Simulation summary

gaseous ZrBr4, 10 Pa partial pressure, N2 buffer gas at 100 Pa; PBE0-D3(BJ) (remark: not checked against measurements); log10 of the equilibrium fraction of formula units present as monomers at 100 °C 0.0; log10 of the equilibrium fraction of formula units present as monomers at 200 °C 0.0; log10 of the equilibrium fraction of formula units present as monomers at 300 °C 0.0; log10 of the equilibrium fraction of formula units present as monomers at 400 °C 0.0
gaseous ScCl3, 10 Pa partial pressure, N2 buffer gas at 100 Pa; r2SCAN-D4//PBE0-D3(BJ) (remark: not checked against measurements); log10 of the equilibrium fraction of formula units present as monomers at 100 °C -7.5; log10 of the equilibrium fraction of formula units present as monomers at 200 °C -4.5; log10 of the equilibrium fraction of formula units present as monomers at 300 °C -2.6; log10 of the equilibrium fraction of formula units present as monomers at 400 °C -1.2
gaseous WOF4, 10 Pa partial pressure, N2 buffer gas at 100 Pa; r2SCAN-D4//PBE0-D3(BJ) (remark: not checked against measurements); log10 of the equilibrium fraction of formula units present as monomers at 100 °C 0.0; log10 of the equilibrium fraction of formula units present as monomers at 200 °C 0.0; log10 of the equilibrium fraction of formula units present as monomers at 300 °C 0.0; log10 of the equilibrium fraction of formula units present as monomers at 400 °C 0.0